Calculated properties

We ran hybrid DFT (HSE06) on a defect pair of an Al-on-Si substitution and an Al-on-Si substitution in 4H-carborundum (P6_3mc) (4H polytype, charge -1, spin 1/2, on the hexagonal site of Si and the hexagonal site of Si, about Cs symmetry, nucleus: C with 4 Si at 1.88 to 1.89 Å, 3.0 Å from the atom with the most spin, mean of 2 alike) and found that its principal ¹³C hyperfine coupling constant of smallest magnitude is -0.76 MHz, its intermediate-magnitude principal value of the ¹³C hyperfine tensor is -1.35 MHz, its largest-magnitude principal value of the ¹³C hyperfine tensor is 6.15 MHz and its core contribution to A_iso(¹³C) is -2.61 MHz.
When Be on C's site in C (Fd-3m) (charge 0, spin 1, about Cs symmetry, nucleus: C with 4 C at 1.50 to 1.55 Å, 1.5 Å from the atom with the most spin, mean of 2 alike, the lower in isotropic coupling's size of 2 such) is calculated with hybrid DFT (HSE06), the principal ¹³C hyperfine coupling constant of smallest magnitude is -0.73 MHz, the intermediate-magnitude principal value of the ¹³C hyperfine tensor is -5.50 MHz, the largest-magnitude principal value of the ¹³C hyperfine tensor is -6.33 MHz and the core contribution to A_iso(¹³C) is -0.94 MHz.